Simulation summary

[transition-state theory on r²SCAN+rVV10] OH-terminated a-MoO3 (4.1 OH/nm²) as a model for molybdenum native oxide, reaction O-H* + Hf(NMe2)4 → O-Hf(NMe2)3* + HNMe2 (Hf(NMe2)4 = tetrakis(dimethylamido)hafnium) at a full inhibitor layer of ethanol (bound by EtOH + OH* → C2H5O* + H2O; 3.4 per nm²), less one molecule per cell,, 1.46 nm² cell, gas at 10 Pa (remark: not checked against measurements; a structure isn't fully relaxed; from a constrained structure, not a true saddle; may be too low, as electrons probably enter the slab's coarsely sampled conduction band; one patch of a glass that a learned potential made; the true top may be higher; with estimated vibrations): common logarithm of the net per-site reaction rate in s⁻¹ at 150 °C, competition from other reactions ignored = 4.1, common logarithm of the net per-site reaction rate in s⁻¹ at 250 °C, competition from other reactions ignored = 4.1, common logarithm of the net per-site reaction rate in s⁻¹ at 350 °C, competition from other reactions ignored = 4.0
[r²SCAN+rVV10] zinc blende AlN with Be on 2.08% of the cation sites and O on 2.08% of the anion sites, stress-free, one quasi-random Al47BeN47O cell (remark: not checked against measurements): total energy difference with respect to the wurtzite phase = 47.7 meV per formula unit
[CCSD(T)//ωB97X-D3(BJ)] the gas-phase silylation MoOCl3 + SiH4 → MoO(SiH3)Cl2 + HCl (remark: not checked against measurements; its basis overbinds saddles with such heavy atoms, so the barrier is probably too low): enthalpic barrier at 298 K from infinitely separated reactants along the doublet reaction path = 104.3 kJ/mol
[r²SCAN+rVV10] antipolar orthorhombic (Pbca) Hf0.5Zr0.5O2 with Dy on 12.5% of the cation sites and compensating vacancies on 3.12% of the O sites, stress-free, one quasi-random Hf14Zr14Dy4O62 cell (remark: not checked against measurements): shortest pseudocubic lattice parameter = 5.064 Å, second-longest pseudocubic lattice parameter = 5.128 Å, largest of the three pseudocubic cell lengths = 5.261 Å
[DFT (r2SCAN)] HfZrO4 (Pc, #7), Si at the Hf position (Si_Hf), polar orthorhombic phase, Hf and Zr in alternate (001) planes, charge 0, C1 symmetry, atom: the defect's Si, with 4 O and 1 Zr as neighbours (remark: the structure may be metastable in r2SCAN): on-site IFC along the stiffest principal axis (rest of the lattice fixed) = 53.4 eV/Å², on-site force constant along the intermediate principal axis (all other atoms fixed) = 44.4 eV/Å², lowest eigenvalue of the single-atom Hessian (all other atoms frozen) = 26.9 eV/Å²
[rev-vdW-DF2 with HSE06 band edges] baddeleyite (ZrO2), Pd interstitial (Pd_i), with the pure elements as reservoirs (remark: a lower state may be missing; not checked against measurements): defect formation enthalpy with the Fermi energy at midgap = 3.22 eV, q minimizing the formation energy E_f(q) at E_F = E_g/2 above the VBM = 2 e
[DFT (r2SCAN)] Ru→Ir substitution (Ru in place of Ir) at the Σ3 (111)[1-10] symmetric tilt GB in CsCl-structure IrAl, substituting on the most open Ir site, one solute atom per 0.62 nm² (remark: not checked against measurements): solute binding energy relative to a substitutional site in bulk IrAl, negative if bound = 0.99 eV
[r²SCAN on r²SCAN+rVV10 geometries] bare Cu(111) surface, O atom (bonded to S, and to Cu of the surface) of intact adsorbed MeSO3H, coverage 1.14 per nm²: net Bader charge of the oxygen atom in the ground state = -1.35 e, Bader charge of O with the core hole (hole charge included) = -0.78 e, gain in QTAIM electron population of the adsorbate due to the core hole (exaggerates the charge transfer) = 0.30